Computed values

Compound	Space group	Functional	Average volume per atom [Å³/atom]
K3LiV2F9	C2/m	r²SCAN+U	13.1
YPd$_4$Sn$_3$	Pm	DFT (r2SCAN)	19.4